Calculations on Ta3ReS6Se2 [Imm2, orthorhombic] with HSE06+D3(BJ) yield a DOS near EF (about ±0.4 eV) of 0.280 states/eV per atom. Calculations on Mg6Pd8SbAs [P2/m] with OFR2 yield a DOS near EF (about ±0.4 eV) of 0.343 states/eV per atom. With OFR2, we obtain for YSc3Sb3Te [Amm2, orthorhombic] a DOS near EF (about ±0.4 eV) of 0.360 states/eV per atom. Calculations on In2Al4N5P [P3m1, trigonal] with r2SCAN meta-GGA yield a DOS near EF (about ±0.4 eV) of 0.043 states/eV per atom.